First-principles data

compound; space group; case; theory; remark; result
InGaSe2; P-3m1; sheet, 2 layers; PBE+D3(BJ); -; electron affinity χ 4.60 eV
MgZnO2; Cmmm; (100) surface, 7.9 Å film; DFT-PBE; -; "mean nearest-neighbour (NN) spacing 1.915 Å; z_max − z_min of the slab's atomic positions 6.879 Å; shortest interatomic distance 1.904 Å"
In2SeS; P-3m1; sheet, 3 layers; revPBE+D3(BJ); doubtful; electron affinity χ 4.47 eV
kesterite CZGSe; -; -; MACE-MPA-0 (machine-learned potential); -; "isotropic shear modulus μ (Hill approximation) 23.82 GPa; modulus of elasticity (Hill average) 62.81 GPa; second-order elastic constant C11 78.57 GPa; second-order elastic constant C12 47.94 GPa; second-order elastic constant C13 47.92 GPa; second-order elastic constant C33 74.66 GPa"
Ga4AlP5; Imm2; -; DFT-PBEsol; -; orientationally averaged effective hole mass (harmonic average) 0.225 m0
orthorhombic ordered Ga₀.₅Al₀.₅As₀.₅Sb₀.₅; Pmm2, No. 25; point defect As_Ga⁰, 32-atom cell, μ_i = μ_i(pure element); MACE-MPA-0 (machine-learned potential); -; formation energy E_f 1.29 eV
monoclinic SbNbS₄; P2/m, No. 10; -; PBE+D3(BJ); -; "mean density of states in a window of roughly ±0.2 eV centred on E_F 0.197 states/eV per atom; isotropic shear modulus μ (Hill approximation) 29.00 GPa; modulus of elasticity (Hill average) 69.85 GPa"
rhombohedral LaOF; R-3m; neutral Cu interstitial, 24-atom cell; DFT (r2SCAN); -; displacement d_max of the most displaced host atom 0.084 Å
trigonal GaAlNAs(11-20) surface; P3m1, No. 156; slab thickness = 5.3 Å; DFT (LDA); -; electron affinity χ 4.43 eV
orthorhombic CoNiF₄ (cobalt nickel fluoride); Cmmm, No. 65; -; CHGNet 0.3.0 (machine-learned potential); without LO-TO splitting; highest-frequency Γ mode without LO–TO splitting 393 cm-1
monoclinic Ga₃AsP₂O₁₂; C2, No. 5; -; DFT-PBEsol; -; static dielectric constant ε_0 6.1
monoclinic TiVS₄ (titanium vanadium sulfide); P2/m, No. 10; 2D sheet, 1 layer thick; PBE+D3(BJ); -; mean density of states in a window of roughly ±0.2 eV centred on E_F 0.560 states/eV per atom